First-principles data

- initially adsorbate-free p(2×2) asymmetric-dimer Si(100) slab with Cl added at an areal density of 10.2 nm⁻², one impact of a neutral 15 eV Ar atom, normal incidence, b = 1.55 Å and 1.81 Å to Cl atoms at 0.7 Å and 1.9 Å below the top respectively, T_s = 0 K, taken at maximum projectile force: r²SCAN (remark: not checked against measurements; one trajectory, not a mean) potential energy (relative to the slab at rest and the projectile far away) 3.85 eV
- wurtzite AlN (space group P63mc), Hf on Al's site next to Zn on Al's site, charge +1, spin 1/2, about Cs symmetry, nucleus: N with 4 Al at 1.89 to 1.90 Å, 2.92 Å from the atom with the most spin: PBEsol on HSE06 geometries isotropic ¹⁴N hyperfine coupling a 1.72 MHz, axial ¹⁴N hyperfine coupling b (A∥ = a + 2b) 2.87 MHz, quadrupole coupling eQVzz/h of ¹⁴N 0.36 MHz, net spin on the atom (in its Voronoi cell) 0.055 electrons
- hafnium silicide (HfSi2) (space group Cmcm), free-standing wire, 0.58 nm across and running along [001],, periodic Hf2Si4 cell of 6 atoms, current parallel to the wire, at 300 K: PBEsol on rescaled r²SCAN geometries (remark: not checked against measurements) ballistic conductance 5.00 G₀, ballistic conductance per cross-sectional area 1.47 ×10¹⁵ S/m², ratio to the bulk's ballistic conductance per area 3.48, ratio to the bulk's conductivity (at the same constant relaxation time) 2.78
- h-BN (space group P63/mmc), aluminum–carbon complex (Al_B–C_N), at the measured lattice, charge +1, atom: Al with 3 N at 1.78 to 1.98 Å and 1 C at 1.91 Å, part of the defect: HSE06 ΔSCF on r²SCAN geometries (remark: such values missed their lab check, which had only other elements) core-level Al 2p binding-energy shift (relative to Al on B's site at charge 0) 1.50 eV